DFT results

## (100)-oriented Si slab with a 2×1 reconstruction and every dimer atom singly terminated by H, one impact of a neutral 50 eV Ar atom, impact at θi = 75°, aimed 1.61 Å off H lying 1.4 Å above the top and 0.75 Å off H lying 1.4 Å above the top, slab held at 0 K, depths counted downward from the highest host atom, negative above it
r2SCAN molecular dynamics results
remark: one trajectory, not a mean
kinetic energy of the slab (at 0.8 fs): 0.00 eV
kinetic energy of the slab (at 5 fs): 0.00 eV
kinetic energy of the slab (at 9.2 fs): 0.00 eV
kinetic energy of the slab (at 13.4 fs): 0.00 eV
kinetic energy of the slab (at 17.6 fs): 0.00 eV
kinetic energy of the slab (at 21.7 fs): 0.00 eV

## rearranged NH2/NH-functionalized a-Si3N4 surface, one impact of a neutral 25 eV O atom, incidence ⊥ surface, N 1.12 Å off the incident axis at depth 4.2 Å, Si 0.41 Å off it at depth 5.2 Å, slab T = 0 K, depth from the top host atom (+ below, − above)
r2SCAN molecular dynamics results
remark: one trajectory, not a mean; a learned potential made the glass
kinetic energy of the slab (at 22.2 fs): 0.12 eV
kinetic energy of the slab (at 25.7 fs): 0.28 eV
kinetic energy of the slab (at 31.1 fs): 6.45 eV
kinetic energy of the slab (at 37 fs): 13.03 eV
kinetic energy of the slab (at 65.2 fs): 7.29 eV
kinetic energy of the slab (at 123.9 fs): 8.50 eV

## fluorinated monoclinic HfO2(-111), with 18.3 F per nm², one impact of a neutral 5 eV Cl atom, incident along the normal, aimed at a point 0.1 Å from the highest Hf atom, on a line that passes 0.54 Å from F 1.8 Å above the top and 0.10 Å from Hf at the top, slab at 0 K, depths below the host's highest atom, negative above it
r2SCAN molecular dynamics results
remark: the total energy wasn't well conserved; one trajectory, not a mean
kinetic energy of the slab (at 1.3 fs): 0.00 eV
kinetic energy of the slab (at 13.3 fs): 0.00 eV
kinetic energy of the slab (at 25.4 fs): 0.02 eV
kinetic energy of the slab (at 35.6 fs): 0.87 eV
kinetic energy of the slab (at 42.8 fs): 2.32 eV
kinetic energy of the slab (at 72 fs): 1.66 eV

## pristine copper (111) surface, one impact of a neutral 5 eV Cl atom, perpendicular impact on a slab at 0 K, lateral offsets of 0.71 and 1.90 Å from two uppermost Cu atoms, depth positive below the highest host atom and negative above
r2SCAN molecular dynamics results
remark: the total energy wasn't well conserved; one trajectory, not a mean
kinetic energy of the slab (at 70.9 fs): 3.10 eV
kinetic energy of the slab (at 87.8 fs): 2.26 eV
kinetic energy of the slab (at 166.3 fs): 2.32 eV
kinetic energy of the slab (at 261.7 fs): 2.21 eV
kinetic energy of the slab (at 382.4 fs): 2.06 eV
kinetic energy of the slab (at 495.4 fs): 1.86 eV

## silanol-bearing (4.9 single SiOH per nm²) α-cristobalite SiO2(101) given 4.9 HCl per nm², one impact of a neutral 25 eV Ar atom, along the normal, aimed 0.1 Å from the highest Si atom, closest distance of the line 1.42 Å to Cl 2.3 Å above the top and 0.07 Å to H 0.8 Å above the top, with the slab at 0 K, depths taken from the host's highest atom, positive beneath, negative above
r2SCAN molecular dynamics results
remark: the total energy wasn't well conserved; one trajectory, not a mean
kinetic energy of the slab (at 1.2 fs): 0.00 eV
kinetic energy of the slab (at 7.1 fs): 0.00 eV
kinetic energy of the slab (at 13 fs): 0.01 eV
kinetic energy of the slab (at 19 fs): 0.29 eV
kinetic energy of the slab (at 24 fs): 1.87 eV
kinetic energy of the slab (at 26.7 fs): 3.48 eV

## pristine tungsten (110) surface, one impact of a neutral 25 eV H atom, normal incidence, impact parameters 0.87 Å to top-layer W and 0.84 Å to W at depth 2.1 Å, slab at 0 K, depth measured from the topmost host atom, positive inward
r2SCAN molecular dynamics results
remark: one trajectory, not a mean; leaves out the loss to the electrons, which may be larger
kinetic energy of the slab (at 55.2 fs): 0.86 eV

## pristine molybdenum (110) surface, one impact of a neutral 75 eV Ar atom, launched straight down at a 0 K slab, toward a spot 0.1 Å from the highest Mo atom, on a line 0.10 Å from a top Mo and 1.47 Å from another Mo 2.1 Å below the top, depths counted down from the highest host atom, negative values lying above it
r2SCAN molecular dynamics results
remark: one trajectory, not a mean
kinetic energy of the slab (at 682.9 fs): 8.53 eV

## bare Si0.5Ge0.5(100), with buckled dimers (p(2×2)), one impact of a neutral 15 eV Ar atom, incident along the normal, aimed at a point 0.1 Å from the highest Si atom, on a line that passes 0.10 Å from Si 0.9 Å below the top and 1.97 Å from Ge 3.1 Å below the top, slab at 0 K, depths below the host's highest atom, negative above it
r2SCAN molecular dynamics results
remark: one trajectory, not a mean
kinetic energy of the slab (at 1.3 fs): 0.00 eV
kinetic energy of the slab (at 8.9 fs): 0.00 eV
kinetic energy of the slab (at 16.6 fs): 0.00 eV
kinetic energy of the slab (at 24.6 fs): 0.07 eV
kinetic energy of the slab (at 34.1 fs): 3.20 eV
kinetic energy of the slab (at 36.2 fs): 5.21 eV

## MoS2 (monolayer), one impact of a neutral 25 eV F atom, perpendicular impact on a slab at 0 K, lateral offsets of 1.44 and 1.89 Å from two uppermost S atoms, depth positive below the highest host atom and negative above
r2SCAN molecular dynamics results
remark: one trajectory, not a mean
kinetic energy of the slab (at 0.6 fs): 0.00 eV
kinetic energy of the slab (at 4.5 fs): 0.00 eV
kinetic energy of the slab (at 8.4 fs): 0.00 eV
kinetic energy of the slab (at 12.3 fs): 0.01 eV
kinetic energy of the slab (at 16.3 fs): 0.09 eV
kinetic energy of the slab (at 20.8 fs): 1.00 eV